Computed values

crystal & space group & system & functional & remark & result \\
\hline
initially bare TiN(111), ending in Ti, after replacing 3.2 N per nm² by 3 Cl each & - & removal of one surface atom as TiCl4(g), 0.93 nm² cell & rev-vdW-DF2//r²SCAN+rVV10 & not checked against measurements; an upper bound; r2SCAN+rVV10's magnetism here may be an artefact & E$_{rem}$, lowest value among the sites found, any ligands sourced from the surface 7.67 eV \\
third transition state in the aqueous cleavage of the Si-O bond of SiH(OSiH3)2-OSiH3 (a cluster model of hydrogen silsesquioxane) by HF & - & 3 further explicit waters, etchant at 1 mol/L, associative path; at this point: Si-O breaks & ωB97M-V/SMD//B3LYP-D4 & - & WBI of the Si–O bond to the leaving group 0.22; IAO charge on the central Si atom 1.69 e; intrinsic atomic orbital (IAO) charge of the departing oxygen -0.87 e \\
reaction Ni(PF3)4(g) + 1/2 [AlCl3]2(g) + 3/2 H2(g) → NiAl(s) + 4 PF3(g) + 3 HCl(g) & - & - & optB88-vdW//rev-vdW-DF2 & this method missed its lab check, putting depositions too far uphill & ΔE$_{el}$ for the reaction 4.51 eV; reaction free energy at 200 °C with each gas at 1 bar 1.28 eV; reaction free energy at 300 °C with each gas at 1 bar 0.66 eV; reaction free energy at 400 °C with each gas at 1 bar 0.06 eV \\
monoclinic Hf$_{0.5}$Zr$_{0.5}$O$_2$, space group P21/c, doped with lutetium (6.25% of cation sites) and containing 1.56% compensating oxygen vacancies & - & clamped to the polar phase's (001) plane at 0% biaxial strain, in its own lowest orientation, one quasi-random Hf15Zr15Lu2O63 cell & r²SCAN+rVV10 & - & theoretical density 8.092 g/cm³; effective infrared-active mode frequency 346 cm^-1 \\
single Ag adatom on uncoated GaN(10$\bar{1}$0) & - & - & transition-state theory on r²SCAN+rVV10 & this method missed its lab check on barriers; the prefactor is assumed, and may be tenfold off & k$_{hop}$,2 per path, second-easiest direction (T = 25 °C) 15 s⁻¹; k$_{hop}$,2 per path, second-easiest direction (T = 100 °C) 2600 s⁻¹; k$_{hop}$,2 per path, second-easiest direction (T = 250 °C) 960000 s⁻¹; k$_{hop}$,2 per path, second-easiest direction (T = 400 °C) 2.6e+07 s⁻¹ \\
second intermediate in the aqueous cleavage of the Si-Si bond of SiH(GeH3)(SiH3)-SiH3 (a cluster model of SiGe) by OH⁻ & - & 3 further explicit waters, etchant at 1 mol/L, associative path; at this point: with the bond broken and a new group on the center & ωB97M-V/SMD//B3LYP-D4 & - & Wiberg bond index of the Si–Si bond to the leaving group 0.03; IAO charge on the central Si atom 0.69 e; intrinsic atomic orbital (IAO) charge of the departing silicon -0.22 e; Si-O Wiberg bond order (new bond) 0.74 \\
AlHBr$_2$* ⟶ AlHBr* + Br* at the Al-terminated (110) facet of γ-phase TiAl & - & - & rev-vdW-DF2 & - & Al–Br distance in the transition state, breaking bond 3.38 Å; ν‡ (magnitude of the imaginary frequency, fixed slab) 46 cm^-1; transition-state net Bader charge of the adsorbate -1.50 e; change in forward activation energy on including zero-point energy -0.02 eV \\
[Au(H$_2$O)$_4$]³⁺(aq) + C$_2$H$_7$NO(aq) ⇌ [Au(C$_2$H$_7$NO)(H$_2$O)$_3$]³⁺(aq) + H$_2$O & - & ligand, in any protonation state: ethanolamine & PBE0-D3(BJ)/SMD//B3LYP-D4 with 12 explicit outer waters & the same calculation in ωB97M-V/SMD missed its lab check; the method's mean absolute error on like measurements is 2.2 log units & decadic logarithm of the complexation constant at 25 °C 14.3 \\
freestanding (100)-oriented ZrO$_2$ thin film 6 cation layers thick, cut from the ferroelectric orthorhombic Pca2_1 phase & - & polar axis c, 1×2 cell, bare, doped with 2 Y for Zr and 1 O vacancy per 51 Å² cell, dopants in the middle layers & LDA on r²SCAN+rVV10 geometries & not checked against measurements; the doped film is only metastable & ΔE$_{sol}$ (host + bixbyite Y$_2$O$_3$ → doped host + monoclinic ZrO$_2$) 0.467 eV per Y; absolute change on doping in the vacuum-level difference between the two faces 0.30 eV \\
S_Se in free-standing monolayer 2H-MoSe$_2$ & - & - & hybrid DFT (HSE06) & not checked against measurements & formation energy when neutral (from α-S and solid Se) -0.30 eV \\
SiH$_2$Cl$_2$ adsorbed on the bare (111) facet of Ir & - & coverage 0.98 per nm², reacted: split into SiCl2 (on Ir) and 2 × H (on Ir), 2 Si-H bonds opened & r²SCAN+rVV10 & - & shortest interfacial Si-Ir bond, adsorbate Si to substrate Ir 2.29 Å; shortest interfacial Cl-Ir bond, adsorbate Cl to substrate Ir 2.65 Å; shortest interfacial H-Ir bond, adsorbate H to substrate Ir 1.70 Å \\
reconstructed fluorinated monoclinic ZrO$_2$($\bar{1}$11) surface bearing F, after adsorption of 0.8 HF/nm² & - & 1.33 nm² cell & r²SCAN+rVV10 & a rebuilt layer, which a real surface needn't reach & average Bader charge on added H atoms coordinated to 1 O 0.65 e; average H–O distance for added H with 1 bonded O neighbours 0.976 Å \\
transition state of the gas-phase reaction MoOCl4 + Si(OCH3)(OSiH3)3 → MoO(OSi(OSiH3)3)Cl3 + CH3Cl & - & singlet path; second reactant: a molecular model of a methoxy group; surface modeled: silica & ωB97X-D3(BJ) & - & r(C–Cl) for the bond being formed 2.54 Å; Mayer bond order of the developing carbon–chlorine bond 0.40 \\
Si3N4 & P63/m & β-Si3N4-type structure, in compression along [0001], other stresses relaxed & DFT (r2SCAN) & past the first instability in r2SCAN & ΔV/V$_0$ at a compressive strain of 24% -17.8 %; ΔV/V$_0$ at a compressive strain of 25% -18.1 %; ΔV/V$_0$ at a compressive strain of 25.5% -18.2 % \\
Mo (110), bare & - & MoO2Cl2 adsorbed, 1.12 nm² cell, gas at 10 Pa & transition-state theory on optB88-vdW//r²SCAN+rVV10 & not checked against measurements; a structure isn't fully relaxed; the adsorbed molecule has a nearly broken bond & base-10 logarithm of the equilibrium fractional coverage of the intact adsorbate at 250 °C, without reactions 0.0 \\
pseudomorphic Au film on Ir(100) & - & - & DFT (PBEsol) & the same calculation in r2SCAN+rVV10 missed its lab check on wetting & differential formation energy per atom of monolayer 1, unstrained bulk metal reference (wetting if negative) -0.54 eV; energy per atom to add ML 2, referenced to strain-free bulk metal 0.01 eV; energy per atom to add ML 3, referenced to strain-free bulk metal 0.04 eV; γ(1 ML/substrate) − γ(bare substrate), with μ$_{metal}$ = E$_{bulk}$ -1.19 J m⁻²; binding energy per atom of the first monolayer relative to free atoms (positive = bound) 4.28 eV; energy per film atom to move the first monolayer from on top of the substrate to just below its top layer 1.64 eV \\
Ti$_2$AlN & P6$_3$/mmc & migration of the H interstitial, no tunneling, in the fastest direction, within the (001) plane, under 1 bar of H2, as if the solution stayed dilute and no compound formed & r²SCAN + harmonic transition-state theory & not checked against measurements & base-10 logarithm of the permeability in atoms per meter per second at 100 °C 12.5; base-10 logarithm of the permeability in atoms per meter per second at 400 °C 15.4; base-10 logarithm of the permeability in atoms per meter per second at 800 °C 16.7 \\
heavily zinc-doped GaN (P63mc, 6.25% of the gallium replaced, 2.7×10²¹ dopant atoms/cm³) & - & periodic array of neutral dopants, at the undoped r2SCAN lattice, no spin-orbit coupling & HSE06 on r²SCAN geometries & not checked against measurements; its carriers are neither clearly free nor bound; the valence band edge is ill-defined & shift of the lowest minority-spin VBM-derived level upon doping -0.195 eV; spectral weight of the lowest-lying minority-spin level derived from the valence-band edge 41 %; change in energy with doping of the next-to-lowest level split from the top of the valence band, for minority spin 0.696 eV; share of the valence-band-edge spectral weight in its second-lowest split component (minority spin) 55 % \\
cubic aluminum arsenide & - & Sb-on-Al substitution, charge +2, no free-carrier scattering, 1e20 defects/cm³ & r²SCAN + T-matrix and Boltzmann transport & this method missed its lab check on dopants that give free carriers; the defect's scattering is probably a little low & κ$_{lat}$ at 300 K with the defect modeled as a pure force-constant perturbation 62.6 W/(m·K) \\
gas-phase dissociative ionization e⁻ + HfCl2(OMe)2 → HfCl2(OMe)⁺ + OCH3 + 2 e⁻ & - & - & B2GP-PLYP-D3(BJ)//ωB97X-D3(BJ) & not checked against measurements & 0 K thermochemical threshold energy 12.43 eV \\
the reaction RuCp2* → Ru(Cp)* + (Cp)* on Ru(0001) precovered with 7.5 H per nm² & - & 1.59 nm² cell & optB88-vdW//rev-vdW-DF2 & the same calculation in rev-vdW-DF2 missed its lab check on clean surfaces' barriers; DFT didn't follow the whole path & E$_{TS}$ − E$_{IS}$, with the adsorbed reactant as initial state 1.47 eV; transition-state energy referenced to the vapour-phase reactant 0.45 eV \\
Cu (copper) & Fm$\bar{3}$m & Pd_Cu at the (111) extrinsic stacking fault & RPBE on r²SCAN geometries & not checked against measurements & segregation energy at the site closest to the fault plane (negative = bound) 0.007 eV; E$_{seg}$ at the most stable site near the fault, negative for binding 0.004 eV \\
the reaction CO* → C* + O* on Rh(111) precovered with 6.0 CO per nm² & - & 1.01 nm² cell & rev-vdW-DF2 & this method missed its lab check on clean surfaces' barriers & E$_{TS}$ − E$_{IS}$, with the adsorbed reactant as initial state 2.94 eV; E$_a$,rev (from separately adsorbed products) 1.59 eV; transition-state energy referenced to the vapour-phase reactant 1.04 eV; transition-state destabilisation relative to the clean surface, both energies referenced to the gas (positive = less stable) 0.34 eV \\
bare (0001)-oriented cobalt surface & - & ordered monolayer of the amine C12H27N (R-NH2 → RNH2*, R = dodecyl), 3.81 molecules per nm², 1 per cell & BEEF-vdW on rev-vdW-DF2 geometries & not checked against measurements & monolayer formation energy per molecule from the uncoated substrate and the vapor (negative values favorable) -0.93 eV; work function of the bare surface 5.14 eV \\
Ca/Hf co-substituted wurtzite AlN with cation-site fractions of 8.33% Ca and 8.33% Hf & - & (0001) film at -1% biaxial strain, one quasi-random Al40Ca4Hf4N48 cell & r²SCAN+rVV10 & - & theoretical density 4.104 g/cm³; effective polar phonon frequency perpendicular to the c axis 630 cm^-1; effective polar phonon frequency (∥ c) 554 cm^-1 \\
perovskite polymorph of SrTiO$_3$ & - & (110) film at -3% biaxial strain, space group Imm2 & r²SCAN+rVV10 & not checked against measurements & average Sr bond length 2.680 Å; min. Sr bond length 2.536 Å; Sr effective coordination number 11.0; largest deviation of Sr from its ideal lattice site 0.03 Å; average Ti bond length 1.931 Å; min. Ti bond length 1.905 Å \\
clean α-Al$_2$O$_3$(0001) & - & surface Al atom (bonded to 6 O; 0.7 Å below the adsorbate-free surface's top heavy atom) beside the adsorbed product of the step SiMe3(NMe2) → SiMe3* + NMe2*, coverage 0.73 per nm² & r²SCAN+rVV10 & the product may have lower forms & shortest Al–O bond length 1.73 Å; longest Al-O bond distance 2.12 Å \\
monoclinic gallia & - & O monovacancy, on the O site with 3 Ga neighbours at a mean 1.87 Å, net spin 1 μB at charge +1 and 0 μB at charge 0, in a metastable form at charge +1 & DD-r²SCAN & one charge is never the lowest (negative U); the host also self-traps holes; such values missed their lab check & emission FWHM at 0 K for hole capture in charge state 0 0.53 eV \\
substitutional nitrogen impurity (N_O) in an amorphous oxide of Ga and Zn in the atomic ratio 5:1 & - & charge +1, as N bonded to an O, with O bonded to Ga at 1.87 Å, Ga at 2.14 Å, and N bonded to Ga at 1.89 Å, Ga at 2.02 Å, Ga at 2.10 Å & DFT (r2SCAN) & a learned potential made the glass & interatomic distance of the O–N bond 1.522 Å; harmonic frequency of the defect's highest localized mode with the host clamped 788 cm^-1; net atomic charge of that O from Bader analysis -0.91 e; net atomic charge of that N from Bader analysis -0.95 e \\
amorphous SiO$_2$ with an orthorhombic Hf$_{0.5}$Zr$_{0.5}$O$_2$(100) overlayer & - & O atom (bonded to 1 Si at 1.67 Å, 1 Zr at 2.03 Å and 1 Hf at 2.32 Å; 2.0 Å from the defect's centre; 0.1 Å into the amorphous SiO2 from the interface) at an O vacancy (charge 0; 0.3 Å into the orthorhombic Hf0.5Zr0.5O2 from the interface) in a stack & hybrid DFT (HSE06) & one small model of the interface; the alloy is an ordered stand-in & q_O (IAO, ground state) -0.83 e \\
Ru_Ta in Al$_3$Ta(110) (Al-terminated, site depth 4.0 Å) & - & - & rev-vdW-DF2 & this method missed its lab check on pure metals & substitution energy of Ru for Ta relative to bulk Ru and bulk Ta 0.02 eV \\
Na/Y co-substituted wurtzite ZnO with cation-site fractions of 8.33% Na and 8.33% Y & - & stress-free, one quasi-random Zn40Na4Y4O48 cell & DFT (PBEsol) & the same calculation in r2SCAN+rVV10 missed its lab check & ε$_∞$,⊥ 4.75; extraordinary component of the high-frequency dielectric tensor, E ∥ c 4.79 \\